Calculated properties

ordered Mg0.2Cd0.8S0.2Se0.8 [Imm2], (100) facet, 4.3 Å film
functional: PET-OMAD-S (machine-learned potential)
surface energy: 0.33 J/m2

HfO2 [P42/nmc], (100) surface, 12.4 Å film
functional: DFT (PBE)
remark: doubtful: it includes the strain energy of another functional's geometry
surface energy: 1.24 J/m2

La2Cu2In [P4/mbm], (101) surface, 5.3 Å film
functional: DFT (PBE)
surface energy: 0.93 J/m2

Al5Cu4Fe [P4/mmm], (101) facet, 11.5 Å film
functional: DFT-LDA
remark: doubtful: it includes the strain energy of another functional's geometry
surface energy: 1.92 J/m2

Cu2Ni [Fm-3m], (111) facet, 19.0 Å film
functional: MEAM (force field)
surface energy: 0.94 J/m2

osbornite (NTi), (110) facet, 4.5 Å film
functional: DFT (PBE)
surface energy: 2.79 J/m2

D022-Ga3Ti, (100) facet, 3.8 Å film
functional: DFT (PBE)
surface energy: 1.37 J/m2

dhcp Al [P63/mmc], (10-10) surface, 4.9 Å film
functional: DFT-LDA
surface energy: 1.04 J/m2
experiment: Al (Fm-3m): mean surface energy = 1.08 J/m² (polycrystal)

ordered Sn0.5Si0.5O2 [P-42_1m], (100) facet, 9.1 Å film
functional: LAK
remark: doubtful: it includes the strain energy of another functional's geometry
surface energy: 0.99 J/m2

D023 HfAl3 [I4/mmm], (100) surface, 9.8 Å film
functional: MACE-MPA-0 (machine-learned potential)
surface energy: 1.62 J/m2

C3Ge2Si [Cm], (010) facet, 8.0 Å film
functional: MACE-MPA-0 (machine-learned potential)
surface energy: 0.92 J/m2

ZnCd2Hg3S3Te3 [Cm], (010) surface, 13.0 Å film
functional: Stillinger-Weber (force field)
surface energy: 0.58 J/m2

ordered In0.5Ga0.5P0.5As0.5 [Cm], (010) facet, 4.1 Å film
functional: PET-OMat-S (machine-learned potential)
surface energy: 0.44 J/m2

rutile GeO2 [P4_2/mnm], (100) facet, 6.6 Å film
functional: DFT (PBEsol)
surface energy: 1.05 J/m2

PdPtW [Imm2], (100) facet, 4.1 Å film
functional: EAM (force field)
surface energy: 2.39 J/m2

MoTa2 [Fmmm], (001) facet, 6.8 Å film
functional: SCAN
remark: doubtful: it includes the strain energy of another functional's geometry
surface energy: 2.75 J/m2